Calculated properties

Formula  Symmetry  System  Method  Result
tetragonal CuCoC₄N₄Se₄  I4̄  -  PBEsol  volume per atom 21.1 Å³ per atom
Co5Pt2  C2/m  -  PBEsol  mean Pt-site bond distance (CN = 12) 2.575 Å
tetragonal TiCo₄Al₃  I4/mmm  at 6 GPa  PBEsol+DMFT  maximum PM-phase persistent d-shell moment 0.236 μB; maximum equal-time d-shell moment 1.581 μB; m*/m_band 1.464
rhombohedral BaAgF₆  R3̄m  -  r²SCAN  lattice parameter a 7.524 Å; lattice constant c 7.187 Å; ρ_calc 5.078 g/cm3; mean nearest-neighbour distance 2.088 Å